Calculated properties

the Sc-Hf-Cu-Zn compound ScHfCuZn (P4/nmm) was studied in DFT (r2SCAN), where its total magnetic moment per atom equals 0.2 Bohr magnetons per atom.
the Pd-Zn compound Pd₃Zn (I4/mmm) was studied in DFT (r2SCAN), where its total magnetic moment per atom equals 0.0 Bohr magnetons per atom.
CuFeF6 (P312) was studied in DFT (r2SCAN), where its total magnetic moment per atom equals 0.4 Bohr magnetons per atom.
Within r²SCAN+rVV10, Fr₄TlIBr₄ (R3m) is found to have a total magnetic moment per atom of 0.0 Bohr magnetons per atom.
cesium thallium fluoride (Cs₂TlF₅) (P4/mmm) was studied in hybrid DFT (HSE06), where its total magnetic moment per atom equals 0.0 Bohr magnetons per atom.
Within DFT (r2SCAN), the Pt-Mn-Al compound Pt₂MnAl (I4/mmm) is found to have a total magnetic moment per atom of 1.1 Bohr magnetons per atom.
Within DFT (r2SCAN), rhenium phosphide (ReP) (P2₁3) is found to have a total magnetic moment per atom of 0.0 Bohr magnetons per atom.
PrAs (Fm-3m) was studied in DFT-PBE (remark: 4f moments left out), where its total magnetic moment per atom equals 0.0 Bohr magnetons per atom.
Within hybrid DFT (HSE06), K3P11 (Pbcn) is found to have a total magnetic moment per atom of 0.0 Bohr magnetons per atom.
Within DFT (r2SCAN), YNi5Ge2Si (Cmcm) is found to have a total magnetic moment per atom of 0.0 Bohr magnetons per atom.
cerium cobalt silicide (CeCoSi₃) (I4mm) was studied in DFT (r2SCAN), where its total magnetic moment per atom equals 0.0 Bohr magnetons per atom.
Within DFT (r2SCAN), CaB6O10 (P1) is found to have a total magnetic moment per atom of 0.0 Bohr magnetons per atom.